{"formula": "monoclinic TaMoSe4", "sg": "Cm", "case": "2D form, 1 ML", "xc": "DFT (LDA)", "vacuum work function [eV]": 5.7}
{"formula": "monoclinic TiGeSi", "sg": "P2/c", "case": "(001) facet, 9.1-Å-thick slab", "xc": "DFT (LDA)", "vacuum work function [eV]": 4.8}
{"formula": "fcc elemental silver", "case": "(111) facet, 12.0-Å-thick slab", "xc": "RPBE", "vacuum work function [eV]": 4.3, "measured": "work function 4.56 eV (fcc, single crystal, (111) face)"}
{"formula": "orthorhombic PdCuSn2", "sg": "Pnnm", "case": "(010) facet, 14.1-Å-thick slab", "xc": "DFT-PBEsol", "vacuum work function [eV]": 4.3}
{"formula": "hexagonal Mo3CrN4", "sg": "P-6m2", "case": "(11-20) facet, 4.2-Å-thick slab", "xc": "DFT-PBE", "remark": "doubtful", "vacuum work function [eV]": 4.1}
{"formula": "monoclinic TiSnS2Se2", "sg": "P2/m", "case": "2D form, 2-layer slab", "xc": "PBE+D3(BJ)", "vacuum work function [eV]": 5.9}
{"formula": "tetragonal HfZr2N3", "sg": "I4/mmm", "case": "(001) facet, 6.9-Å-thick slab", "xc": "DFT (LDA)", "vacuum work function [eV]": 2.5}
{"formula": "orthorhombic WGeSi", "sg": "Cmcm", "case": "(010) facet, 4.0-Å-thick slab", "xc": "DFT-PBE", "vacuum work function [eV]": 4.4}
{"formula": "tungsten disulphide", "case": "2D form", "xc": "RPBE", "vacuum work function [eV]": 5.6}
{"formula": "Fe2Co", "case": "(010)-oriented slab, film thickness ~8 Å, {110}-oriented with respect to the parent cubic axes, Cu in place of the outermost Fe", "xc": "DFT-PBEsol", "vacuum work function [eV]": 4.8}
{"formula": "WC-type molybdenum phosphide", "case": "(11-20) facet, 9.6-Å-thick slab", "xc": "RPBE", "vacuum work function [eV]": 4.4}
{"formula": "AuAg", "case": "(11-20)-oriented slab, ~7 Å thick, outermost Ag replaced by Zn", "xc": "DFT-PBE", "vacuum work function [eV]": 4.4}
{"formula": "RuCo3Al4", "sg": "P4/mmm", "case": "(110) surface, 4.1 Å film", "xc": "DFT-PBEsol", "vacuum work function [eV]": 4.8}
{"formula": "trigonal MnTiSb2", "sg": "P-3m1", "case": "(11-20) facet, 8.0-Å-thick slab", "xc": "DFT (LDA)", "vacuum work function [eV]": 4.7}
{"formula": "In2SeS", "case": "Sb substituting for Se in a sheet, 25% Sb", "xc": "revTPSS", "remark": "doubtful", "vacuum work function [eV]": 5.3}
{"formula": "hexagonal LuAl3", "sg": "P63/mmc", "case": "(10-10) facet, 10.5-Å-thick slab", "xc": "DFT-PBEsol", "vacuum work function [eV]": 3.6}
{"formula": "L10 CoNi", "sg": "P4/mmm", "case": "(110) surface, 10.3 Å film", "xc": "DFT-r2SCAN", "vacuum work function [eV]": 4.7}
{"formula": "WRu", "sg": "R-3m", "case": "(11-20) surface, 6.9 Å film", "xc": "DFT-PBE", "vacuum work function [eV]": 4.2}
{"formula": "monoclinic TiSnSe4", "sg": "P2/m", "case": "2D form, 1 ML", "xc": "DFT-PBEsol", "vacuum work function [eV]": 5.8}
{"formula": "Co3NiSi2", "sg": "P21/m", "case": "(010) surface, 3.7 Å film", "xc": "DFT (LDA)", "vacuum work function [eV]": 5.2}
{"formula": "orthorhombic TiNiGeSi", "sg": "Pmn21", "case": "(100) facet, 3.8-Å-thick slab", "xc": "DFT-PBEsol", "vacuum work function [eV]": 4.5}
{"formula": "rock-salt aluminum arsenide", "sg": "Fm-3m", "case": "(001) facet, 13.1-Å-thick slab", "xc": "SCAN", "vacuum work function [eV]": 4.8}
{"formula": "tetragonal TiWRu2", "sg": "P4/mmm", "case": "(110) facet, 12.5-Å-thick slab", "xc": "DFT (LDA)", "vacuum work function [eV]": 4.8}
{"formula": "monoclinic HfTaSe4", "sg": "C2/m", "case": "2D form, 1 ML", "xc": "PBE+D3(BJ)", "vacuum work function [eV]": 4.8}